Simulation summary

PBEsol on HSE06 geometries gives a Zr–N defect pair (Zr_{Hf}–Nᵢ) in monoclinic hafnium(IV) oxide (charge +2, spin 1/2, about C1 symmetry, nucleus: Hf with 7 O at 2.03 to 2.43 Å, 3.28 Å from the atom with the most spin) (remark: the isotropic part lacks core polarization) a ¹⁷⁷Hf Fermi contact hyperfine interaction of 13.3 MHz and a ¹⁷⁷Hf anisotropic hyperfine parameter b (A∥ = a + 2b) of 1.46 MHz.
PBEsol on HSE06 geometries gives an Al–Ga defect pair (Al_{Zr}–Ga_{Hf}) in ordered Hf₀.₅Zr₀.₅O₂ in Pc (polar orthorhombic phase, Hf and Zr in alternate (001) planes, charge -1, spin 1/2, about C1 symmetry, nucleus: Hf with 7 O at 2.02 to 2.27 Å, 3.23 Å from the atom with the most spin) (remark: this charge is never the stable one; the isotropic part lacks core polarization) a ¹⁷⁷Hf Fermi contact hyperfine interaction of -1.05 MHz and a ¹⁷⁷Hf anisotropic hyperfine parameter b (A∥ = a + 2b) of -0.10 MHz.